crystal	space group	case	theory	remark	result
CrTiHfN₃	Imm2, no. 44	(010) facet, slab thickness = 6.5 Å	optB88-vdW	-	E_vac − EF 3.12 eV
ordered AlP₀.₅As₀.₅	R3m, no. 160	substitutional Pb impurity at the Al site (Pb_Al) (next to 3 As and 1 P), +0.5% biaxial strain in the (0001) plane (cubic {111}), 1 in 14 substituted	LDA	doubtful: it includes the strain energy of another functional's geometry	substitutional energy 2.43 eV
ZnCdGeSiO₆	R3, no. 146	-	r2SCAN	-	cell parameter a 4.953 angstrom; unit-cell parameter c 14.43 angstrom
Mn₂Fe₃	Immm, no. 71	(001) facet, slab thickness = 12.5 Å	PET-OMat-S (machine-learned potential)	-	surface energy per unit area 2.73 J/m^2